DFT results

compound & case & functional & remark & electron affinity [eV] \\
\hline
SnGeTe2 & sheet, +4% biaxial strain in its plane & DFT-PBEsol & doubtful & 3.48 \\